Simulation summary

PBEsol on HSE06 geometries predicts that a Si dangling bond (backed by three Si, a model of the Pb1 centre) (charge 0; spin moment 1 μB; 0.6 Å into the Si from the interface; nearest its centre are Si at 0.0 Å, Si at 2.3 Å and Si at 2.3 Å) in a stack of nitrided SiO$_2$ on (001) silicon (remark: atoms' shifts narrowly missed their lab check; one small model of the interface) has an initial-state Si 2p binding-energy shift caused by the defect (mean over 2 atoms 4.2 Å from the defect's centre) of -0.01 eV.